Compound, Symmetry, System, Method, Calculated band gap [eV]
C1 N2 Nb2 Zr1 (10-10) surface, P-3m1, 10.9 Å film, optB88-vdW, 0.00